Simulation summary

Within DFT (PBEsol), ScZr2 (space group I4/mmm) is found to have a wavenumber of the lowest-lying optical phonon at the Brillouin zone centre (negative if imaginary) of 78.76 cm^-1.
Within r2SCAN meta-GGA, Pd2Tl3 (space group P-3m1) ((10-10) plane strained biaxially by -2.4%) is found to have a wavenumber of the lowest-lying optical phonon at the Brillouin zone centre (negative if imaginary) of 49.07 cm^-1.
Ba2HgTe2F2 (space group P-4m2) was studied in PBE0, where its wavenumber of the lowest-lying optical phonon at the Brillouin zone centre (negative if imaginary) equals 39.08 cm^-1.
Within r2SCAN meta-GGA, SrLaAg2Si2 (space group P-3m1) is found to have a wavenumber of the lowest-lying optical phonon at the Brillouin zone centre (negative if imaginary) of 79.23 cm^-1.
Within DFT (PBEsol), TiF4 (titanium tetrafluoride) (space group Fdd2) is found to have a wavenumber of the lowest-lying optical phonon at the Brillouin zone centre (negative if imaginary) of 72.13 cm^-1, a one-third of the trace of the high-frequency dielectric tensor of 2.592 and an isotropically averaged refractive index n(λ → ∞) of 1.610.
C2F4 (space group P21/c) (at 4 GPa) was studied in HSE06+D3, where its wavenumber of the lowest-lying optical phonon at the Brillouin zone centre (negative if imaginary) equals 81.63 cm^-1.
Within SevenNet-0 (machine-learned potential), NaInSnF6 (space group P312) is found to have a wavenumber of the lowest-lying optical phonon at the Brillouin zone centre (negative if imaginary) of 45.64 cm^-1.
Within optB88-vdW, SrCa2As2 (space group P-3m1) is found to have a wavenumber of the lowest-lying optical phonon at the Brillouin zone centre (negative if imaginary) of 95.86 cm^-1.
Ba2InPO6 (space group Fm-3m) was studied in DFT-LDA, where its wavenumber of the lowest-lying optical phonon at the Brillouin zone centre (negative if imaginary) equals 151.5 cm^-1.
hexagonal-diamond germanium was studied in DFT-LDA, where its wavenumber of the lowest-lying optical phonon at the Brillouin zone centre (negative if imaginary) equals 51.79 cm^-1.
Ag2WTe4 (space group I-42m) was studied in r2SCAN+rVV10, where its wavenumber of the lowest-lying optical phonon at the Brillouin zone centre (negative if imaginary) equals 41.11 cm^-1.
Within DFT (PBEsol), Rb2PbSb2 (space group Ibam) (fixed Cs2PbSb2 cell) is found to have a wavenumber of the lowest-lying optical phonon at the Brillouin zone centre (negative if imaginary) of 31.85 cm^-1.
Within DFT (PBEsol), CoGe (cobalt monogermanide) (space group Pnma) ((010) plane strained biaxially by -3%) is found to have a wavenumber of the lowest-lying optical phonon at the Brillouin zone centre (negative if imaginary) of 104.0 cm^-1.
MgNiO2 (space group I41/amd) ((001) plane strained biaxially by -1%) was studied in HSE06 hybrid DFT (remark: not the ground state), where its wavenumber of the lowest-lying optical phonon at the Brillouin zone centre (negative if imaginary) equals 205.5 cm^-1.
MnFeInGa (space group Pmmm) (-3% biaxial strain in the (010) plane, other dimensions held) was studied in DFT (PBEsol), where its wavenumber of the lowest-lying optical phonon at the Brillouin zone centre (negative if imaginary) equals 124.4 cm^-1.
Within DFT (PBEsol), LaSH (space group P-6m2) is found to have a wavenumber of the lowest-lying optical phonon at the Brillouin zone centre (negative if imaginary) of 207.0 cm^-1.
Within DFT (PBEsol), AuCu3Hg4 (space group P4/mmm) is found to have a wavenumber of the lowest-lying optical phonon at the Brillouin zone centre (negative if imaginary) of 24.46 cm^-1.
Ti3Ir2NiAl3 (space group P-62m) was studied in DFT (PBEsol), where its wavenumber of the lowest-lying optical phonon at the Brillouin zone centre (negative if imaginary) equals 98.14 cm^-1.
Hf2S (space group P63/mmc) (-1.2% biaxial strain in the (10-10) plane) was studied in MACE-MPA-0 (machine-learned potential), where its wavenumber of the lowest-lying optical phonon at the Brillouin zone centre (negative if imaginary) equals 60.72 cm^-1.
Within DFT-LDA, Na2ThSb2 (space group P-3m1) is found to have a wavenumber of the lowest-lying optical phonon at the Brillouin zone centre (negative if imaginary) of 95.39 cm^-1.
Within PET-OMat-S (machine-learned potential), ScZrAl (space group I4mm) is found to have a wavenumber of the lowest-lying optical phonon at the Brillouin zone centre (negative if imaginary) of 154.9 cm^-1.
Within r2SCAN meta-GGA, Cs2KAuF6 (space group Fm-3m) (fixed Cs2KCuF6 cell) (remark: doubtful: a missing or small moment may come from starting with too little spin, or none) is found to have a wavenumber of the lowest-lying optical phonon at the Brillouin zone centre (negative if imaginary) of -234.1 cm^-1.
HI (space group Cmc21) (at 1 GPa) was studied in DFT-LDA, where its wavenumber of the lowest-lying optical phonon at the Brillouin zone centre (negative if imaginary) equals 47.65 cm^-1.
Within EAM (force field), Pt2Cu3 (space group C2/m) is found to have a wavenumber of the lowest-lying optical phonon at the Brillouin zone centre (negative if imaginary) of 99.07 cm^-1.
Within r2SCAN meta-GGA, rutile tin dioxide ((100) plane strained biaxially by -1.2%) is found to have a wavenumber of the lowest-lying optical phonon at the Brillouin zone centre (negative if imaginary) of 115.4 cm^-1.
W3Fe (space group Fm-3m) was studied in DFT (PBEsol) (remark: not the ground state), where its wavenumber of the lowest-lying optical phonon at the Brillouin zone centre (negative if imaginary) equals 155.0 cm^-1.
Within DFT (PBEsol), Ba3HfSnPbO9 (space group P3m1) is found to have a wavenumber of the lowest-lying optical phonon at the Brillouin zone centre (negative if imaginary) of 22.33 cm^-1, a one-third of the trace of the high-frequency dielectric tensor of 5.152, an isotropically averaged refractive index n(λ → ∞) of 2.270 and a birefringence Δn (ne − no) of -0.009.
ZnTe (zinc telluride) (space group P6422) ((11-20) plane strained biaxially by -1.2%) was studied in SevenNet-0+D3(BJ) (machine-learned potential), where its wavenumber of the lowest-lying optical phonon at the Brillouin zone centre (negative if imaginary) equals 27.60 cm^-1.
Hg4Se2STe (space group Pm) was studied in DFT (PBEsol), where its wavenumber of the lowest-lying optical phonon at the Brillouin zone centre (negative if imaginary) equals 11.28 cm^-1.
Within PET-OMat-S+D3(BJ) (machine-learned potential), GaAsSSe3 (space group P1) is found to have a wavenumber of the lowest-lying optical phonon at the Brillouin zone centre (negative if imaginary) of 50.12 cm^-1.
RuAl2 (space group Fddd) (under 3 GPa pressure) was studied in r2SCAN meta-GGA, where its wavenumber of the lowest-lying optical phonon at the Brillouin zone centre (negative if imaginary) equals 136.5 cm^-1.
Within DFT (PBEsol), Lu4Ir2AgAuC2 (space group I4/mmm) (shear strain of +1.12% between the [100] and [001] directions) is found to have a wavenumber of the lowest-lying optical phonon at the Brillouin zone centre (negative if imaginary) of -34.38 cm^-1.